Calculated properties

According to BEEF-vdW, CoAu4Mg3 [I4/mmm] has a formation energy of -0.34 eV per atom.
According to r2SCAN+rVV10, Pb3MgO [Pm-3m] has a formation energy of -0.31 eV per atom.
According to PBEsol, Ta2NbSiC4 [P3m1] has a formation energy of 0.05 eV per atom.
At the r2SCAN level, ZnS2O7 [P-1] (remark: doubtful: it includes the strain energy of another functional's geometry) shows a formation energy of -1.48 eV per atom.
According to rev-vdW-DF2, Ge2O3 [R-3] has a formation energy of -1.61 eV per atom.
At the mBEEF level, C6Br3F3 [C2/c] (remark: doubtful: it includes the strain energy of another functional's geometry) shows a formation energy of -0.47 eV per atom.
According to PBEsol, In6N3As2Sb [Cm] has a formation energy of 0.09 eV per atom.
According to PET-OMat-S (machine-learned potential), Ca3Cu7MgZn [R-3m] (0% unlike-species pairs, R-3m ordering) has a formation energy of -0.13 eV per atom.
At the BLYP level, AuRhO2 [R-3m] shows a formation energy of -0.65 eV per atom.
According to WC, Ni6PdCo [P4/mmm] (remark: doubtful: it includes the strain energy of another functional's geometry) has a formation energy of 0.02 eV per atom.
According to MACE-MPA-0 (machine-learned potential), full-Heusler DyPd2Pb has a formation energy of -0.71 eV per atom.
According to SevenNet-l3i5 (machine-learned potential), NbRu3O8 [C2/m] has a formation energy of -1.38 eV per atom.
According to LAK, MgPd5Sn [P4/mmm] has a formation energy of -0.41 eV per atom.
At the HSE06 level, Y2S2Se [Immm] (remark: doubtful: it includes the strain energy of another functional's geometry) shows a formation energy of -2.28 eV per atom.
At the PBEsol level, CrPt3 [P63/mmc] shows a formation energy of -0.17 eV per atom.
According to SOGGA, SnTaMoS6 [P3m1] (remark: doubtful: it includes the strain energy of another functional's geometry) has a formation energy of -0.66 eV per atom.
According to rVV10, AlBNP [P3m1] has a formation energy of -0.31 eV per atom.
At the HSE06 level, MnFe2Pb3 [Cmmm] shows a formation energy of 0.17 eV per atom.
At the r2SCAN+D3(BJ) level, Ge3S4Te2 [C2/m] shows a formation energy of -0.16 eV per atom.
At the r2SCAN level, GaAl5P4As2 [Cm] shows a formation energy of -0.66 eV per atom.
At the PBEsol level, Lu8AsP3Sb4 [I4/mmm] shows a formation energy of -1.18 eV per atom.
At the TPSS level, CdAlInS2Te2 [C2] (remark: doubtful: it includes the strain energy of another functional's geometry) shows a formation energy of -0.58 eV per atom.
At the PBEsol level, FeRh2Ga3 [P4/mmm] shows a formation energy of -0.53 eV per atom.
At the LAK level, AgMnAuAsTe4 [I-4] (remark: doubtful: it includes the strain energy of another functional's geometry) shows a formation energy of -0.14 eV per atom.